formula	space group	system	method	electronic density of states near the Fermi level (within about 0.4 eV) [states/eV per atom]
Nb3MoRu	C2/c	vanadium at the molybdenum position, 1/6 substitution	r2SCAN	0.475